DFT results

| Formula | Space group | Functional | Formation energy [eV per atom] |
|---|---|---|---|
| tetragonal IrPtCu<sub>2</sub>Be<sub>4</sub> | I4/mmm | r2SCAN | -0.46 |